Simulation summary

compound; system; theory; remark; result
reaction Rh(EtCp)(chd)* → Rh(cyclo[C(CHCH3)CHCHCHCH])(chd)* + H* on Rh(100); chd: 1,3-cyclohexadiene; harmonic transition-state theory on optB88-vdW//rev-vdW-DF2; the same calculation in rev-vdW-DF2 missed its lab check on barriers; "log10 of the forward rate constant in s⁻¹ at 200 °C 10.1; log10 of the forward rate constant in s⁻¹ at 300 °C 10.5; log10 of the forward rate constant in s⁻¹ at 400 °C 10.9; log10 of the reactive sticking coefficient at 300 °C 0.0"
the reaction CHCHCO* → C2H2* + CO* on Ir(100); -; harmonic transition-state theory on rev-vdW-DF2; this method missed its lab check on barriers; "log10 of the forward rate constant in s⁻¹ at 200 °C 12.3; log10 of the forward rate constant in s⁻¹ at 300 °C 12.4; log10 of the forward rate constant in s⁻¹ at 400 °C 12.5; log10 of the reverse rate constant in s⁻¹ at 300 °C, per site at unit coverages -1.4"
the reaction Ru(dmpd)2* → Ru(dmpd)* + dmpd* on Ru(10-11); dmpd: 2,4-dimethylpentadienyl; harmonic transition-state theory on optB88-vdW//rev-vdW-DF2; "the same calculation in rev-vdW-DF2 missed its lab check on barriers; the path may rise further; only an estimate, as no saddle converged"; "log10 of the forward rate constant in s⁻¹ at 200 °C 10.7; log10 of the forward rate constant in s⁻¹ at 300 °C 11.1; log10 of the forward rate constant in s⁻¹ at 400 °C 11.3; log10 of the reverse rate constant in s⁻¹ at 300 °C, per site at unit coverages -21.3"